DFT results

| Compound | Space group | System | Theory | ¹⁷O isotropic hyperfine coupling constant [MHz] | ¹⁷O axial hyperfine parameter b with A∥ = a + 2b [MHz] | Nuclear quadrupole coupling constant of ¹⁷O [MHz] | Local spin population from Voronoi analysis [electrons] |
|---|---|---|---|---|---|---|---|
| quartz (SiO2) | P3221 | nearest-neighbor Ge_Si–N_O pair, charge 0, spin 1/2, about C1 symmetry, nucleus: O with 1 Si at 1.62 Å and 1 Ge at 1.73 Å, 2.85 Å from the atom with the most spin | DD-PBE0 on HSE06 geometries | -1.47 | -1.98 | -6.50 | 0.008 |